r2SCAN gives Cs₃PO₃S in P2₁/m, no. 11 a formation energy of -2.07 eV/atom.
r2SCAN predicts that CsZn₄Sb₃ (cesium zinc antimonide) in P4/mmm, no. 123 has a formation energy of -0.24 eV/atom.